- HfZrTi2O8 (Cm): DFT (PBEsol) volume 12.6 Å³/atom
- LaNi2P2 (I4/mmm): DFT (r2SCAN) density of states within about 0.2 eV of the Fermi level 0.367 states/eV per atom
- Sc3InN4 (I4/mmm), (100) surface, 4.5 Å slab: HSE03 calculated smallest direct gap 2.039 eV
- GeSi2C2Sn (P3m1), (11-20) surface, 5.2 Å slab: DFT (PBEsol) (remark: doubtful: the gap is so narrow that the bands may be crossed or inverted) calculated band gap 0.08 eV
- HfSnTe2S2 (P2/m): LAK (remark: doubtful: it includes the strain energy of another functional's geometry) formation energy -0.78 eV/atom
- MgZn2O3 (P3m1), (11-20) surface, 8.2 Å slab: r²SCAN+D3(BJ)-ATM ionization energy 5.77 eV
- RhCuAl2 (C2/m): PET-MAD-S 1.6 (machine-learned potential) formation energy -0.48 eV/atom
- WGeSi (I4mm), (100) surface, 8.1 Å film: DFT-LDA work function 5.08 eV